First-principles data

Q: What does PBE give for an atomically thin sheet of GeRhSnTe6V (remark: doubtful: the cell and its end members may not have kept one structure)?
A: The energy of mixing from Ge2RhVTe6 and Sn2RhVTe6 as such sheets is 3.146 meV/atom.